Calculated properties

CaCdGe2N4 in I-4, #82; r2SCAN+rVV10; calculated energy gap 1.90 eV
Al2InO6Y in Pmn2_1, #31; a fit to the RPA's screening (on r2SCAN's bands); inverse screening length μ 1.48 Å⁻¹
AlC2Hf4In3(0001) surface in P-6m2, #187; DFT-r2SCAN (remark: on the second side of (0001), next to In); kinetic barrier to dissociative adsorption of H2 gas with the r2SCAN meta-GGA 1.31 eV; E_TS for H2 dissociation in r2SCAN 1.31 eV; r2SCAN energy of H2 fragments coadsorbed on neighboring sites 0.54 eV
AlBe3N3 in R-3, #148; DFT-r2SCAN; total magnetic moment per atom 0.00 μ_B/atom
N3NbV in Cmcm, #63; DFT-r2SCAN; average volume per atom 9.4 Å^3/atom
Y3Au3Sb4 in I-43d; DFT-r2SCAN; total magnetic moment per atom 0.00 μ_B/atom
BaMg4Te5 in P213; r2SCAN+rVV10; total magnetic moment per atom 0.00 μ_B/atom
Cd5Ga5N8Zr16 in P-6m2, #187; DFT-r2SCAN; formation energy -1.13 eV per atom
As3Gd4O16Si in P-4m2, #115; DFT-r2SCAN (remark: the magnetic order is undecided); maximum on-site magnetic moment 6.88 Bohr magnetons; μ_0M 0.04 T; magnetic energy difference ΔE = E_other − E_FM (lowest-energy other order) -9 meV per magnetic atom
GaRh3Se6 in I4_1/amd, #141; DFT-r2SCAN; shear modulus of elasticity 33 GPa; E 85 GPa
CsHf4Nb4Sb4Si8Te4 in Cmmm, #65; r2SCAN+rVV10; theoretical density 7.25 g/cm³; energy relative to competing phases 24 meV per atom; E_coh 5.26 eV per atom; DOS(E_F) 0.20 per eV per atom
Mn2FeAl4Si2 in I4/mmm; DFT-HSE06; calculated minimum direct band gap 1.87 eV
BeNi2Ta in P6_3/mmc, #194; DFT-PBEsol; bulk modulus K 215 GPa
NaTa7W10Sb2 in P4/mmm; DFT-r2SCAN; formation energy -0.12 eV per atom
Cd(SH)Cl in P63mc; r2SCAN+rVV10, averaged at 300 K; mean hole effective mass m_h* 2.10 m_e
Mo6N2PtRu3 in P-6m2, #187; DFT-r2SCAN; average volume per atom 13.2 Å^3/atom